First-principles data

formula  case  theory  energy relative to the unstrained cell [meV/atom]  mean in-plane stress, positive in tension [GPa]
HT-lithium cobalt dioxide  (0001) plane strained biaxially by +3%  MACE-MPA-0 (machine-learned potential)  14.68  8.284